Simulation summary

Formula  Space group  Case  Functional  Remark  ΔE_sub [eV]
HgPbSSe  #156  substitutional Ag on the Pb site, 1 in 9  PET-OMAD-S (machine-learned potential)  -  1.31
V2Ir3Al  P4/mmm  Sn substituting for Al, 1 in 4  optB88-vdW  doubtful: it includes the strain energy of another functional's geometry  3.30
Zr5Ge3  #193  substitutional Ti on the Zr site (15-fold site), 1 in 20  r2SCAN+D3(BJ)-ATM+SOC  doubtful: it includes the strain energy of another functional's geometry  0.67
Sr2Ga2Al  C2/m  Cu substituting for Ga (9-fold site), 1 in 12  r²SCAN  -  0.96
BiSb3Te3  #12  substitutional Se on the Te site (next to 3 Bi and 3 Sb), 1 in 18  r2SCAN+D3(BJ)  -  -0.25
InCu2Ni  #123  substitutional Cd on the In site, 1 in 8  optB88-vdW  doubtful: it includes the strain energy of another functional's geometry  0.00
Sc2S3 (scandium(III) sulfide)  -  substitutional Bi on the S site (3-fold site) in a sheet, 1 in 21  r²SCAN  -  3.95
foordite tin niobate  -  substitutional Ta on the Nb site, 1 in 8  r²SCAN  -  -0.69
InMg3  #194  substitutional Sn on the In site, 1 in 12  rVV10  doubtful: it includes the strain energy of another functional's geometry  -0.08
langasite-type Ca3Al3Si2NbO14  -  substitutional Ga on the Al site, 1 in 6  r²SCAN  -  3.05
Hg3Se2Te  #25  substitutional Sb on the Te site, 1 in 4  HSE06  doubtful: it includes the strain energy of another functional's geometry  1.28
wurtzite cadmium telluride  -  substitutional Mn on the Cd site, 1 in 18  HSE06  doubtful: it includes the strain energy of another functional's geometry  -0.24